In₂GaAlO₆ in R3, neutral point defect Al(Ga), 40-atom supercell, referenced to the pure elements / LDA (remark: doubtful: it includes the strain energy of another functional's geometry) / defect formation energy -2.72 eV
NaLaO₂ (sodium lanthanum oxide), (110)-oriented slab, ~8 Å thick / PBE / computed Eg 1.69 eV